At the HSE12s+SOC level, Hf$_4$Bi$_7$Sb [I$\bar{4}$2m] (remark: doubtful) shows a density of electronic states g(E) within roughly 0.4 eV on either side of the Fermi level of 0.316 states/eV per atom.